Simulation summary

Na2ZrS3 (C2/m) by HSE06 → calculated bandgap energy 2.74 eV
La3TiO6 (P21/c) by r2SCAN+U → calculated bandgap energy 1.54 eV
K2Ba(O2)2 (I4/mmm) by r²SCAN → calculated bandgap energy 0.46 eV
bismuth nickel oxide Bi$_2$NiO$_5$ (Cc) by r2SCAN+U+rVV10 → calculated bandgap energy 1.93 eV